Simulation summary

At the r²SCAN level, BaCoNiAs2 [I-4m2] shows a bulk modulus of 73 GPa. According to r²SCAN, Ba2CuTeO6 [I4/mmm] has a hole mass (in the ab plane) of 2.1 m_e and a hole mass (along c) of 1.1 m_e. At the r²SCAN level, orthorhombic Ca2MgP2 [Cmc21] shows a hole mass (along c) of 0.96 m_e, a hole mass (along a) of 0.96 m_e and a hole mass (along b) of 1.1 m_e. According to r²SCAN, cubic Tb4FeGa6Ge6 [Im-3m] has a bulk modulus of 83 GPa. According to r²SCAN, rhombohedral Ba8Sr6Ir [R-3] has an energy of formation of -0.09 eV/atom. According to r2SCAN+U, orthorhombic Li5WBr8 [Cmmm] has a mean electron mass of 8.40 m_e. According to r2SCAN with spin–orbit coupling, trigonal AgAsSeO6 [P312] has a valence spin splitting of 0.00 meV, a valence spin splitting coefficient α of 0.05 eV Å and a conduction spin splitting of 0.00 meV. According to r²SCAN, K3ErSi2O7 [P63/mcm] has a mean electron mass of 0.58 m_e.